When polar o-ZrO₂ with 6.25% of the cations replaced by Ti ((111) film at +3% biaxial strain, one quasi-random Zr30Ti2O64 cell, uniform polarization reversal through the tetragonal structure) is calculated with r2SCAN+rVV10 (remark: not checked against measurements; the polar phase is strongly distorted), the switching barrier is 21.7 meV per formula unit, the energy of the reversed state relative to the start, with the dopants left in place is 12.7 meV per formula unit, the spontaneous polarization (half the charge switched along c) is 38.0 μC/cm² and the spontaneous polarization (normal to the film) is 21.5 μC/cm².
We ran r2SCAN+rVV10 on rescaled rev-vdW-DF2 geometries on Ni in place of one Si atom 2.7 Å below the Si-terminated IrSi(011) surface (axes b < a < c) (remark: the same calculation in rev-vdW-DF2 missed its lab check on pure metals) and found that its substitution energy (Ni taken from ferromagnetic solid Ni, Si returned to solid Si) is 3.01 eV and its segregation energy (from the like site 4.5 Å deep, negative if this site is favored) is 0.08 eV.
When Ge_As at the (111) intrinsic stacking fault in AlAs (space group F4̄3m, no. 216) (charge -1) is calculated with PBEsol on r2SCAN geometries (remark: not checked against measurements), the segregation energy (on the site nearest the fault plane, negative if bound, from the side of the polar fault on which the guest's energy is lower) is 0.019 eV and the segregation energy (on the lowest site near the fault, negative if bound, from the side of the polar fault on which the guest's energy is lower) is -0.002 eV.
When F_i at the asymmetric 70° GB (10 6̄ 4̄ 1)/(8 6̄ 2̄ 9̄), hcp Ru (site ranked 2 of 79 from the most stable by a learned potential, 0.99 solute atoms per nm²) is calculated with r2SCAN, the shortest F-Ru distance is 2.18 Å, the Bader charge of the F solute is -0.73 e and the Voronoi volume of the F solute is 13.6 Å³.
We ran LAK on interstitial N in a stack of monoclinic HfO₂(010) between TiN(001) electrodes with 7.5 extra O per nm² (in the electrode's outer plane at interface 1, 9.4×10¹³ per cm²) (remark: one site in one model; not checked against measurements) and found that its formation energy at the electrode's Fermi level (against N2 molecules) is 0.81 eV.
We ran LAK on r2SCAN geometries on InGaZnO₄ (space group R3m) doped with 1.4×10²¹ cm⁻³ Ta on 11.1% of the In sites (crystal with Ga and Zn in separate layers, periodic array of neutral dopants, at the undoped r2SCAN lattice, no spin-orbit coupling) (remark: not checked against measurements; its carriers are neither clearly free nor bound) and found that its mean energy of the lowest Ta d level in the conduction band (above the valence band edge) is 3.70 eV, its bottom of the lowest Ta d level in the conduction band (above the valence band edge) is 3.44 eV, its top of the lowest Ta d level in the conduction band (above the valence band edge) is 3.79 eV, its filling of the lowest Ta d level in the conduction band is 7 % and its share on Ta of the lowest Ta d level in the conduction band is 58 %.
When gaseous MoCpCl(CO)3⁺ (doublet, cation of: tricarbonylchloro(cyclopentadienyl)molybdenum) is calculated with ωB97X-D3(BJ), the largest C-Mo-Cl angle is 119 degrees, the smallest C-Mo-Cp angle is 108 degrees, the largest C-Mo-Cp angle is 115 degrees and the Cl-Mo-Cp angle is 126 degrees.
When ZrO₂:Mg,Nb (3.12 and 6.25 cat%, respectively) in the monoclinic P21/c phase (stress-free, one quasi-random Zr29Nb2MgO64 cell) is calculated with LDA (remark: not checked against measurements), the mean optical permittivity is 5.37.
When platinum on a titanium site at a coherent twin boundary on (111) passing through the cation plane in TiN (space group Fm3̄m, no. 225) is calculated with r2SCAN (remark: not checked against measurements; the reference site may not be converged; a lower structure may be missing), the segregation energy (on the site nearest the fault plane, negative if bound) is -0.971 eV and the change in the fault energy per 1% of sites (estimated for a dilute random solution) is -5.9 mJ/m².
When the gas-phase dissociative electron attachment e⁻ + Zr(OiPr)4 → Zr(OiPr)3 + OiPr⁻ is calculated with ωB97M-V//ωB97X-D3(BJ) (remark: not checked against measurements), the thermochemical threshold energy at 0 K is 3.22 eV.
When the model's 2 Si atoms bonded to two Ge and two O in the Si0.75Ge0.25 in a stack of HfO₂/SiO₂/Si₀.₇₅Ge₀.₂₅(001) (channel strained to Si) is calculated with PBEsol on HSE06 geometries (remark: atoms' shifts narrowly missed their lab check; one small model of the interface; the alloy is an ordered stand-in; the frozen core made Si's shifts 12% too large in test molecules), the mean initial-state Si 2p binding-energy shift (relative to the mean line inside the Si0.75Ge0.25) is 0.97 eV, the lowest initial-state Si 2p binding-energy shift (relative to the mean line inside the Si0.75Ge0.25) is 0.83 eV and the highest initial-state Si 2p binding-energy shift (relative to the mean line inside the Si0.75Ge0.25) is 1.10 eV.
We ran transition-state theory with Eckart tunneling on ωB97M-V//ωB97X-D3(BJ) on the gas-phase insertion SiH2Cl2 + SiCl2 → SiHCl2SiHCl2 (remark: this method missed its lab check on rates; may be far slower at low pressure) and found that its log10 of the rate constant in cm³ molecule⁻¹ s⁻¹ (100 °C, high-pressure limit) is -25.8, its log10 of the rate constant in cm³ molecule⁻¹ s⁻¹ (200 °C, high-pressure limit) is -23.4, its log10 of the rate constant in cm³ molecule⁻¹ s⁻¹ (300 °C, high-pressure limit) is -21.8 and its log10 of the rate constant in cm³ molecule⁻¹ s⁻¹ (400 °C, high-pressure limit) is -20.6.
We ran optB88-vdW//r2SCAN+rVV10 on the reaction [C2H5O]* + MoCl5 → Cl* + [C2H5O]MoCl4 at a full inhibitor layer of ethanol (bound by EtOH + OH* → C2H5O* + H2O; 5.4 per nm²) on a-Al₂O₃ (7.2 OH/nm²) (1.11 nm² cell) (remark: not checked against measurements; one patch of a glass that a learned potential made; the slab has a lower form) and found that its reaction energy (from the separated reactants to the separated products) is -0.33 eV.
We ran HSE06 on r2SCAN geometries on an In atom (neighbours O at 2.08, 2.18, 2.23, 2.28 and 2.33 Å; nearest metal Zn at 3.03 Å; 2.13 Å from the defect) with the most spin in its sphere at an O vacancy (charge +1; the missing O was bonded to 2 In and 2 Zn; nearest metals Zn at 1.9 Å, In at 2.1 Å, In at 2.4 Å, Ga at 3.0 Å and Zn at 3.4 Å) in InGaZnO₄ (amorphous) (remark: not checked against measurements; a learned potential made the glass; it may ionize in a larger cell; this method's Ga and In couplings were 30 to 70% too small in two measured radicals; the isotropic part lacks core polarization; this form is never the stable one in HSE06) and found that its isotropic ¹¹⁵In hyperfine coupling is 2066 MHz, its principal ¹¹⁵In hyperfine value (smallest in size) is 1995 MHz, its principal ¹¹⁵In hyperfine value (middle in size) is 1997 MHz and its principal ¹¹⁵In hyperfine value (largest in size) is 2207 MHz.
We ran RPBE//rev-vdW-DF2 on the reaction 27/2 NiSi(s) + NiCp(NO)(g) → 29/4 Ni2Si(s) + 1/4 Si3N4(s) + 1/2 SiO2(s) + 5 SiC(s) + 5/2 H2(g) (remark: this method missed its lab check, putting depositions too far uphill) and found that its electronic reaction energy is -5.87 eV, its reaction free energy with each gas at 1 bar (200 °C) is -6.66 eV, its reaction free energy with each gas at 1 bar (300 °C) is -6.74 eV and its reaction free energy with each gas at 1 bar (400 °C) is -6.80 eV.
When the band of the Si-C stretch of CH3 bonded to Si (mixed with the wag of SiH2 bonded to C and Ge; one mode per cell) at the reacting site after the step SiH3CH3(g) → SiH2CH3* + H* (at neighbouring atoms of two dimers in one row (bare Si and bare Ge)) on clean Si(001)-(2×1) surface (2.4 nm² cell) is calculated with PBEsol (remark: the product may have lower forms), the mean length of the stretching bonds is 1.875 Å.
We ran r2SCAN on an O atom (bonded to 2 In and 1 Ga at 1.85 to 2.19 Å) in a-InGaZnO (In:Ga:Zn = 4:1:1) (defect-free, quenched sample 2) (remark: such values missed their lab check; a learned potential made the glass) and found that its quadrupole coupling C_Q of ¹⁷O is 4.50 MHz and its field-gradient asymmetry η is 0.65.
When the elementary step W(OH)Cl₄* + * → WCl₄* + OH* on W(110) is calculated with optB88-vdW//rev-vdW-DF2 (remark: the same calculation in rev-vdW-DF2 missed its lab check), the activation barrier from the adsorbed reactant is 0.15 eV.
When the gas-phase reaction P(NHMe)3 → P(NHMe)2 + NHMe is calculated with a collision-limit estimate on ωB97M(2)//PBE0-D3(BJ) (remark: not checked against measurements), the log10 of an upper bound on the high-pressure rate constant in s⁻¹ (200 °C) is -16.4, the log10 of an upper bound on the high-pressure rate constant in s⁻¹ (300 °C) is -10.1 and the log10 of an upper bound on the high-pressure rate constant in s⁻¹ (400 °C) is -5.7.
We ran PBEsol on interfacial O in the Cu(111)/Si₃N₄(0001) coincidence interface (beta polymorph of Si₃N₄) (one solute atom per 0.50 nm², matched at 9:1 surface cells, rotated by 0°, Si3N4 strained by -0.3% and -0.3%) (remark: the same calculation in r2SCAN missed its lab check; an idealized interface, with no sites tried inside the Si3N4; the conductor would break within itself first; the fracture surfaces are metastable) and found that its Rice-Wang change in the work of separation per solute atom (negative if embrittling) (solute on the Cu fracture surface) is -0.02 eV.
We ran DD-PBE0 on interstitial O in amorphous In-Ga-Zn oxide (In:Ga:Zn = 1:1:4) (at a site where it rests at charge 0 as a peroxide ion, with O bonded to Zn at 2.03 Å, Zn at 2.10 Å, Zn at 2.11 Å, and O bonded to Zn at 1.96 Å, In at 2.26 Å) (remark: a learned potential made the glass; not checked against measurements, and a related check on crystals missed; a single hole may be bound too weakly; one site in one model) and found that its transition level below conduction band (0/-1) is 0.69 eV, its transition level below conduction band (-1/-2) is 1.53 eV, its transition level above valence band (0/-1) is 2.60 eV and its transition level above valence band (-1/-2) is 1.75 eV.
When the gas-phase dissociative electron attachment e⁻ + ZnEt(OH) → ZnEt⁻ + OH is calculated with B2GP-PLYP-D3(BJ)//ωB97X-D3(BJ) (remark: not checked against measurements), the thermochemical threshold energy at 0 K is 3.58 eV.
When the ionization of aqueous C₂H₃N₃ to C₂H₂N₃⁻ and H⁺ (ligand, in any protonation state: 1,2,3-triazole) is calculated with ωB97M-V/SMD//B3LYP-D4 with no outer waters and a literature proton hydration energy (remark: this method missed its lab check; the method's mean absolute error on like measurements is 3.0 log units), the pKa at 25 °C is 11.6 and the standard Gibbs energy of reaction at 25 °C is 66.4 kJ/mol.
We ran detailed balance with unit sticking on rev-vdW-DF2 on SiH₃F on Si-terminated NbSi₂(101̄2) (remark: this method missed its lab check on binding energies; some starts fell apart, so it may be short-lived) and found that its log10 of the desorption rate constant in s⁻¹ (200 °C) is 6.4, its log10 of the desorption rate constant in s⁻¹ (300 °C) is 8.2 and its log10 of the desorption rate constant in s⁻¹ (400 °C) is 9.4.